## one Pd atom on free-standing monolayer 1H-MoSe2 with one Se vacancy in the upper face
RPBE on r2SCAN+rVV10 geometries results
remark: not checked against measurements
barrier to pass through the sheet from where it lands (from above): 4.95 eV
barrier to pass through the sheet from where it lands (from below): 3.04 eV

## the gas-phase ion-pair formation e⁻ + SF3Cl → SF3⁺ + Cl⁻ + e⁻
CCSD(T)//ωB97X-D3(BJ) results
remark: not checked against measurements
thermochemical threshold energy at 0 K: 7.07 eV

## Si3N4 (amorphous, surface NH2: 4.3 nm⁻², surface NH: 4.3 nm⁻²), etch step (*N)2(*NH)Si(NH2) + H2O(g) → (*N)2Si(NH2)(OH) + *NH2 (H2O breaking the Si-N back bond (to *NH)), reaction site: Si, initial bonds to N: 1.71, 1.71, 1.81 and 1.85 Å, bond broken: 1.71 Å, cell area: 1.16 nm²
HSE06-D3(BJ)//r2SCAN+rVV10 results
remark: one patch of a glass that a learned potential made; one site of one small amorphous model; the surface is metastable, as it has a lower form
theoretical gap of the thin slab with its surface states (before the step): 4.34 eV
highest occupied level of the slab (before the step, relative to vacuum): -5.17 eV
lowest unoccupied level of the slab (before the step, relative to vacuum): -0.83 eV

## the aqueous cleavage of the Ge-Si bond of Ge(SiH3)3-SiH3 (a cluster model of SiGe) by water, 3 further explicit waters, in pure water, an alternative to the lowest path found, direct path with no adduct
ωB97M-V/C-PCM//B3LYP-D4 results
remark: this method missed its lab check; ωB97M-V's barriers for Ge and SiGe are far above those from measured etch rates
Gibbs energy barrier at 25 °C (largest rise from the reactants or any minimum reached first): 233.5 kJ/mol

## copper dialuminide (space group No. 140), interstitial C-C pair, θ-phase supercell with 96 sites, d(C–C) = 5.16 Å, no host neighbors in common, C–Al CN = 4 for each C
DFT-r2SCAN results
remark: not checked against measurements; may not be converged with the k-mesh
binding energy (positive if they attract): -0.017 eV

## gaseous MnMe(CO)2⁻, quartet, anion of: dicarbonyl(methyl)manganese
ωB97X-D3(BJ) results
zero-point energy: 1.305 eV

## a-InGaZnO4 at a low density of 5.24 g/cm³, Ga atom (bonded to 4 O at 1.82 to 1.86 Å), quenched structure 6, no defects
HSE06 on r2SCAN geometries results
remark: such values missed their lab check; a learned potential made the glass
quadrupole coupling C_Q of ⁷¹Ga: 12.4 MHz

## conversion of adsorbed TaBr5 and adsorbed AlH3 into adsorbed AlH3Br and adsorbed TaBr4 on Al-terminated Al3Ta(110)
RPBE//rev-vdW-DF2 results
activation barrier from the separately adsorbed reactants: 1.11 eV